DFT results

Compound; Space group; Theory; Result
Ca3Si2As4; #14; diffusion Monte Carlo on cohesion (with LDA's fixed nodes, against r2SCAN); correction by diffusion Monte Carlo to the cohesive energy -0.11 eV per atom
Rb2Te2; #55; r2SCAN+rVV10; energy of formation -1.03 eV per atom